Simulation summary

compound	system	method	remark	result
thermal ALD of Ni2Al3 on Al-terminated Ni2Al3(10-11) from Ni(iPr-dad)2, then Al(N(CH3)2)3, then H2	doses: 10 Pa for 2 s then 100 Pa for 10 s then 100 Pa for 10 s, with 5 s purges, iPr-dad: 1,4-diisopropyl-1,4-diazabutadiene	a mean-field microkinetic model on r2SCAN+rVV10//rev-vdW-DF2 (worse than guessing on published processes)	this model missed its lab check; the precursor already loosens a ligand as it lands; the model has no sink for the precursor's carbon, so any that stays limits growth; no growth of Ni2Al3, with solid AlN favoured; that may be false, as this functional puts deposition too far uphill	net per-cycle Al growth at 100 °C 0.00 atoms/nm²; net per-cycle Ni growth at 100 °C 0.00 atoms/nm²; net per-cycle Al growth at 300 °C 0.011 atoms/nm²; net per-cycle Ni growth at 300 °C 0.00 atoms/nm²
three-step thermal ALD of CoAl on Al/Co-terminated CoAl(110) (Co(tmeda)Cl2 pulse, then Al(CH3)2Cl, then H2)	doses: 10 Pa for 2 s then 100 Pa for 10 s then 100 Pa for 10 s, with 5 s purges, tmeda: tetramethylethylenediamine	a mean-field microkinetic model on RPBE//rev-vdW-DF2 (worse than guessing on published processes)	this model missed its lab check; the model has no sink for the precursor's carbon, so any that stays limits growth; no growth of CoAl; that may be false, as this functional puts deposition too far uphill	net per-cycle Al growth at 300 °C 0.16 atoms/nm²; net per-cycle Co growth at 300 °C 0.13 atoms/nm²; net per-cycle Al growth at 400 °C 0.13 atoms/nm²; net per-cycle Co growth at 400 °C 0.12 atoms/nm²
thermal ALD of Al3Sc on Al/Sc-terminated Al3Sc(111) from Sc(Me-amd)Cp2, then Al(CH3)3, then H2	doses: 10 Pa for 2 s then 100 Pa for 10 s then 100 Pa for 10 s, with 5 s purges, Me-amd: N,N'-dimethylacetamidinate	a mean-field microkinetic model on r2SCAN+rVV10//rev-vdW-DF2 (worse than guessing on published processes)	this model missed its lab check; the model has no sink for the precursor's carbon, so any that stays limits growth; saturation is unsure, as dense layers rebuild the surface; the cycles deposit an excess of the co-reactant's metal, with solid AlN favoured; the co-reactant alone keeps depositing its own metal; not yet steady	net per-cycle Al growth at 400 °C 71 atoms/nm²; net per-cycle Sc growth at 400 °C 0.022 atoms/nm²
thermal NiAl ALD on Al-terminated NiAl(100) with the amidinate precursor Ni(Me-amd)2 followed in turn by the co-reactants AlI3 and H2	doses: 10 Pa for 2 s then 100 Pa for 10 s then 100 Pa for 10 s, with 5 s purges, Me-amd: N,N'-dimethylacetamidinate	a mean-field microkinetic model on r2SCAN+rVV10//rev-vdW-DF2 (worse than guessing on published processes)	this model missed its lab check; growth from the precursor alone may be false; the precursor already loosens a ligand as it lands; the model has no sink for the precursor's carbon, so any that stays limits growth; unlimited, CVD-like growth from an endless supply of gas, off the film's composition, with solid C favoured	net per-cycle Al growth at 100 °C 0.00 atoms/nm²; net per-cycle Ni growth at 100 °C 0.34 atoms/nm²
thermal ALD of CuAl on Al/Cu-terminated η2-CuAl(001) (axes b < c < a) from [Cu(iPr-amd)]2, then AlH(CH3)2	doses: 10 Pa for 2 s then 100 Pa for 10 s, with 5 s purges, iPr-amd: N,N'-diisopropylacetamidinate	a mean-field microkinetic model on optB88-vdW//rev-vdW-DF2 (worse than guessing on published processes)	this model missed its lab check; growth from the precursor alone may be false; the precursor already loosens a ligand as it lands; the model has no sink for the precursor's carbon, so any that stays limits growth; no growth of CuAl, with solid C favoured; that may be false, as this functional puts deposition too far uphill; the co-reactant alone keeps depositing its own metal; a gap in growth may be false, as a full layer can jam in the model	net per-cycle Al growth at 200 °C 0.00 atoms/nm²; net per-cycle Cu growth at 200 °C 0.00 atoms/nm²
thermal ALD of RuAl on Al/Ru-terminated RuAl(110) from Ru(chd)(CO)3, then Al(CH3CH(CH2)CH3)3	doses: 10 Pa for 2 s then 100 Pa for 10 s, with 5 s purges, chd: 1,3-cyclohexadiene	a mean-field microkinetic model on rev-vdW-DF2 (worse than guessing on published processes)	this model missed its lab check; growth from the precursor alone may be false; the model has no sink for the precursor's carbon, so any that stays limits growth; no growth of RuAl, with solid C favoured; that may be false, as this functional puts deposition too far uphill; the cycles swing, perhaps falsely, and their mean is taken	net per-cycle Al growth at 200 °C 0.080 atoms/nm²; net per-cycle Ru growth at 200 °C 0.042 atoms/nm²
thermal ALD of CuAl2 on Al/Cu-terminated θ-CuAl2(101) from Cu(acac)2, then AlH(CH3)2	doses: 10 Pa for 2 s then 100 Pa for 10 s, with 5 s purges, acac: acetylacetonate	a mean-field microkinetic model on rev-vdW-DF2 (worse than guessing on published processes)	this model missed its lab check; growth from the precursor alone may be false; the precursor already loosens a ligand as it lands; the model has no sink for the precursor's carbon, so any that stays limits growth; saturation is unsure, as dense layers rebuild the surface; the cycles deposit an excess of the co-reactant's metal, with solid Al2O3 favoured; the co-reactant alone keeps depositing its own metal; not yet steady	net per-cycle Al growth at 200 °C 200 atoms/nm²; net per-cycle Cu growth at 200 °C 0.062 atoms/nm²
thermal ALD of Al3Ti on Al-terminated Al3Ti(110) from Ti(CH3)Cl3, then Al(CH3)3	doses: 10 Pa for 2 s then 100 Pa for 10 s, with 5 s purges	a mean-field microkinetic model on rev-vdW-DF2 (worse than guessing on published processes)	this model missed its lab check; growth from the precursor alone may be false; the model has no sink for the precursor's carbon, so any that stays limits growth; saturation is unsure, as dense layers rebuild the surface; the cycles deposit an excess of the co-reactant's metal, with solid C favoured; the co-reactant alone keeps depositing its own metal; not yet steady	net per-cycle Al growth at 400 °C 1.7 atoms/nm²
thermal ALD of Al3Ta on Al-terminated Al3Ta(110) from TaCp(CO)4, then AlI3, then H2	doses: 10 Pa for 2 s then 100 Pa for 10 s then 100 Pa for 10 s, with 5 s purges	a mean-field microkinetic model on optB88-vdW//rev-vdW-DF2 (worse than guessing on published processes)	this model missed its lab check; the model has no sink for the precursor's carbon, so any that stays limits growth; no growth of Al3Ta, with solid TaC favoured; that may be false, as this functional puts deposition too far uphill	net per-cycle Al growth at 200 °C -0.021 atoms/nm²; net per-cycle Ta growth at 200 °C 0.00 atoms/nm²